DFT results

At the harmonic transition-state theory on optB88-vdW//rev-vdW-DF2 level, the decomposition of surface-bound MoO(OH)Br2 to surface-bound MoOBr2 and OH on silicon-terminated Mo5Si3(110) (remark: the same calculation in rev-vdW-DF2 missed its lab check on barriers) shows a log10 of the forward rate constant in s⁻¹ at 200 °C of 10.7, a log10 of the forward rate constant in s⁻¹ at 300 °C of 11.3, a log10 of the forward rate constant in s⁻¹ at 400 °C of 11.7 and a base-10 logarithm of the per-site reverse rate constant in s⁻¹ at 300 °C and unit coverages of 10.0.
At the harmonic transition-state theory on r2SCAN+rVV10//rev-vdW-DF2 level, the reaction Ni(tmeda)* → Ni* + tmeda* on Al-terminated Ni2Al3(10-11) (tmeda: tetramethylethylenediamine) (remark: the same calculation in rev-vdW-DF2 missed its lab check on barriers; the surface itself rearranges) shows a log10 of the forward rate constant in s⁻¹ at 200 °C of -3.3, a log10 of the forward rate constant in s⁻¹ at 300 °C of -0.6, a log10 of the forward rate constant in s⁻¹ at 400 °C of 1.4 and a base-10 logarithm of the per-site reverse rate constant in s⁻¹ at 300 °C and unit coverages of 3.7.
According to harmonic transition-state theory on RPBE//rev-vdW-DF2, CH3CH2OH* → CH3CH2O* + H* on Ir(111) precovered with 2.9 CH2CHCH2/nm² (in-plane cell area 1.03 nm²) (remark: the reactant is unbound in this method, so this means little) has a log10 of the forward rate constant in s⁻¹ at 200 °C of 0.9, a log10 of the forward rate constant in s⁻¹ at 300 °C of 2.7 and a log10 of the forward rate constant in s⁻¹ at 400 °C of 4.0.
According to harmonic transition-state theory on rev-vdW-DF2, CH3C(CH)NH2(ads) → CH3C(C)NH2(ads) + H(ads) on CoSi2(110) with mixed Co/Si termination (remark: this method missed its lab check on barriers) has a log10 of the forward rate constant in s⁻¹ at 200 °C of 2.3, a log10 of the forward rate constant in s⁻¹ at 300 °C of 4.6, a log10 of the forward rate constant in s⁻¹ at 400 °C of 6.2 and a base-10 logarithm of the per-site reverse rate constant in s⁻¹ at 300 °C and unit coverages of 6.4.